Calculated properties

## AlH3(N(CH3)3)* → AlH3* + N(CH3)3* on Al/Ni-terminated NiAl(110)
rev-vdW-DF2 results
remark: this method missed its lab check; only an estimate, as no saddle converged
reaction barrier measured from the adsorbed reactant: 0.82 eV
ETS − E(gas-phase reactant): -1.12 eV

## reaction Al(N(CH3)2)(Cp)* → Al(N(CH3)2)* + (Cp)* on Al-terminated θ-CuAl2(001)
r²SCAN+rVV10//rev-vdW-DF2 results
remark: the same calculation in rev-vdW-DF2 missed its lab check
reaction barrier measured from the adsorbed reactant: 0.62 eV

## NiSi in Pnma, free-standing 3.07 nm thick (100) film, 48 atomic layers, both faces Si-terminated and cut 0.87 Å above the next Ni layer, 300 K, current along [010]
PBEsol on rescaled r²SCAN geometries results
remark: not checked against measurements
ballistic conductance per unit width for a Fermi level shift of -0.2 eV: 20.7 G₀/nm
ballistic conductance per unit width for a Fermi level shift of -0.1 eV: 20.5 G₀/nm
ballistic conductance per unit width for a Fermi level shift of +0.1 eV: 20.5 G₀/nm
ballistic conductance per unit width for a Fermi level shift of +0.2 eV: 19.3 G₀/nm

## ZnInGaO4 in R3m, Ta on In's site, ordered model, charge +2, no free-carrier scattering, 1e20 defects/cm³, averaged over directions
PBEsol (partly with r²SCAN force constants) + T-matrix and Boltzmann transport results
remark: the same calculation in r2SCAN missed its lab check on dopants that give free carriers; the defect's scattering is probably a little low; the real, disordered material conducts heat much less well
lattice thermal conductivity at 300 K with defect scattering from force-constant changes only: 19.5 W m-1 K-1

## sphalerite ZnSe, point defect W_Zn, each chemical potential set to the energy per atom of the pure element
rev-vdW-DF2 with HSE06 band edges results
remark: not checked against measurements
defect formation energy E^f for a mid-gap Fermi level: 4.24 eV
thermodynamically stable charge state at EF = E_VBM + Eg/2: 2 e

## amorphous phase of In-Ga-Zn-O with 1:1:4 cation stoichiometry, O atom (bonded to 1 In, 1 Ga and 1 Zn; 3.50 Å from the defect) at an O vacancy (charge 0; the missing O was bonded to 4 Zn; nearest metals Zn at 1.5 Å, Zn at 1.8 Å, Zn at 1.9 Å, Zn at 2.8 Å and Zn at 3.3 Å)
r²SCAN results
remark: not checked against measurements; a learned potential made the glass; with the core hole its sign may differ
initial-state O 1s core-level binding energy shift relative to the O average in the defect-free film: -0.12 eV
defect-induced initial-state shift in the O 1s binding energy of the same atom: -0.09 eV

## (100) crystal plane of beta-phase ZrF4, as a surface, ligand transfer F* + BCl3 → Cl* + BFCl2, which hands Cl to a top Zr atom (originally bonded to 6 F; already with 2 Cl in place of as many F), 1.54 nm^2 surface supercell
ωB97M-V//r²SCAN+rVV10 results
remark: not checked against measurements; includes a rearrangement after desorption; other bonds change too
desorption energy of the gaseous reaction product: -0.60 eV

## α-Ga2O3 in R-3c, Cr on Ga's site
r²SCAN with HSE06 band edges results
remark: less sure for a partly filled d or f shell; the host's gap may be too narrow; this method missed its lab check
triple donor level (3+/2+) above Ev: 0.90 eV
triple donor level (3+/2+) below Ec: 3.73 eV
double donor level (2+/+) above Ev: 1.23 eV
double donor level (2+/+) below Ec: 3.41 eV
donor level (+/0) above Ev: 1.90 eV
donor ionization energy (+/0): 2.73 eV

## a single Ir adatom on bare rutile TiO2(110), unreacted with the surface
r²SCAN+rVV10 results
remark: this method missed its lab check; depends on the slab's thickness
binding energy relative to the free atom (positive = bound): 2.67 eV

## dissociation of adsorbed CH3O into adsorbed CH3 and O on the Al/Rh-terminated RhAl(110) surface
harmonic transition-state theory on RPBE//rev-vdW-DF2 results
log10 of the forward rate constant in s⁻¹ at 200 °C: -1.1
log10 of the forward rate constant in s⁻¹ at 300 °C: 1.4
log10 of the forward rate constant in s⁻¹ at 400 °C: 3.1
log10 of the reverse rate constant in s⁻¹ at 300 °C, per site at unit coverages: -0.8

## amorphous InZnO_x (In/Zn = 1/3), Zn atom (bonded to 4 O at 1.90 to 2.10 Å), quenched structure 3, no defects
r²SCAN results
remark: such values missed their lab check; a learned potential made the glass; the sign means little, as η is near 1
electric quadrupole interaction constant C_Q(⁶⁷Zn): -18.3 MHz
electric field gradient asymmetry parameter: 0.98

## PF3 on Ru(0001) with 2.5 preadsorbed I atoms per nm², cell cross-section 1.59 nm^2
rev-vdW-DF2 results
remark: this method missed its lab check on clean surfaces; the layer rearranges into a lower form than its reference; the search may have missed a lower arrangement of the layer
adsorption energy, with more negative values meaning stronger binding: -1.87 eV

## tetragonal P42/nmc ZrO2 with Ge and Ti substituting 3.12% and 3.12% of the cations, respectively, fully relaxed, single Zr30GeTiO64 SQS
HSE results
remark: the same calculation in r2SCAN+rVV10 missed its lab check; the cell is held, and may deform if free
mean static dielectric constant at fixed strain: 48.2
smallest principal static relative permittivity, strain-clamped: 19.1
intermediate principal static dielectric constant (strain-clamped): 61.0
largest principal static dielectric constant at fixed strain: 64.5

## gas-phase dissociation BCl2(NMe2)⁺ → BCl2⁺ + NMe2
ωB97M-V//ωB97X-D3(BJ) results
remark: not checked against measurements
E_diss at 0 K: 3.52 eV

## CH2(ads) on Cu(111)
r²SCAN+rVV10//rev-vdW-DF2 results
remark: the same calculation in rev-vdW-DF2 missed its lab check
formation energy relative to CH4(g) and H2(g): 1.72 eV

## dissociative electron attachment to gas-phase HNSi yielding SiN⁻ + H, parent molecule: iminosilylene
B2GP-PLYP-D3(BJ)//ωB97X-D3(BJ) results
remark: not checked against measurements
0 K thermochemical limit for the reaction: 2.39 eV

## beta-SiC, point defect Ca_Si, charge state -1, 1 unpaired electron, free-carrier scattering neglected, defect concentration 1 × 10²⁰ cm⁻³
PBEsol (partly with r²SCAN force constants) + T-matrix and Boltzmann transport results
remark: the same calculation in r2SCAN missed its lab check on dopants that give free carriers; the defect's scattering is probably a little low; leaves out scattering by the defect's spin or reorientation; may not be converged in the phonon mesh; from a small supercell, whose images affect the defect strongly; sensitive to a small gap between the defect's levels
loss of lattice thermal conductivity (LTC) at 300 K: 64 %
added lattice thermal resistivity Δ(1/κL) at 300 K: 3.7 m K/kW

## amorphous phase of In-Ga-Zn-O with 3:1:1 cation stoichiometry, O atom (bonded to 2 In and 2 Zn at 2.08 to 2.13 Å), quenched structure 4, no defects
LAK on r²SCAN geometries results
remark: such values missed their lab check; a learned potential made the glass
oxygen-17 quadrupolar coupling C_Q: 4.00 MHz

## amorphous SiO2 with 4.1 OH per nm², reaction O-H* + MoCl5 → O-MoCl4* + HCl at a full inhibitor layer of butanoic acid (bound by nPrCOOH + OH* → C4H7O2* + H2O; 3.4 per nm²), 1.45 nm² cell
r²SCAN+rVV10 results
remark: not checked against measurements; one patch of a glass that a learned potential made; the slab has a lower form
ΔE, separated reactants → adsorbed products: 1.14 eV

## amorphous In-Ga-Zn oxide (In:Ga:Zn = 3:2:1), O atom (bonded to 3 In and 1 Zn; 3.50 Å from the defect) at interstitial H (charge -1; as a hydroxyl; nearest metals Zn at 2.3 Å, Ga at 2.5 Å, In at 2.7 Å, In at 2.7 Å and In at 2.7 Å)
r²SCAN results
remark: not checked against measurements; a learned potential made the glass; it may ionize in a larger cell; metals trap two of the electrons, and in HSE06 such forms are almost never as stable as charge +1; includes a lasting rearrangement of the glass; without the cell's charged background, about 0.2 eV higher per unit of positive charge; with the core hole its sign may differ
initial-state O 1s core-level binding energy shift relative to the O average in the defect-free film: 0.11 eV
defect-induced initial-state shift in the O 1s binding energy of the same atom: -0.63 eV

## the reaction cyclo[C(CH2)CHCHCHCH]* → cyclo[C(CH2)CCHCHCH]* + H* on Al/Sc-terminated Al3Sc(111)
optB88-vdW//rev-vdW-DF2 results
remark: the same calculation in rev-vdW-DF2 missed its lab check
reaction barrier measured from the adsorbed reactant: 1.56 eV
ETS − E(gas-phase reactant): -0.88 eV

## bulk solid CoCl2 in R-3m, etch reaction CoCl2(s) + HI(g) → CoClI(g) + HCl(g)
rev-vdW-DF2//r²SCAN+rVV10 results
remark: only r2SCAN+rVV10 has a lab check's verdict
total reaction energy per atom removed: 1.69 eV

## single Sb atom on freestanding 1T-HfS2 monolayer with two S vacancies at nearest sites on opposite faces, at its final position after adsorption
r²SCAN+rVV10 results
remark: the spin state depends on the k-mesh
Hirshfeld-partitioned spin magnetization on Sb: 0.00 μ_B
M_tot: 1 μ_B

## gaseous SnF(NH2)2, name: diamidofluorotin
ωB97M-V//ωB97X-D3(BJ) results
energy change on structural relaxation of the cation after vertical ionization: -0.94 eV
ΔE for anion relaxation from the neutral equilibrium structure: -0.66 eV